Simulation summary

Q: What does DFT (r2SCAN) give for Mg2Rh2As in P4/mbm?
A: The EFG tensor eigenvalue V_zz for As is 9.29 ×10²¹ V/m², the EFG asymmetry parameter η at the As site is 0.00, the magnitude of the As quadrupole coupling constant is 69.9 MHz and the maximum arsenic nuclear quadrupole resonance (NQR) frequency is 34.9 MHz.

Q: What does DFT (r2SCAN) give for tetragonal Rh2CoSb?
A: The 400–700 nm absorption cross section per volume of a sphere in water in the small-particle limit is 12 μm²/μm³ and the 700–1350 nm absorption cross section per volume of a sphere in water in the small-particle limit is 4.9 μm²/μm³.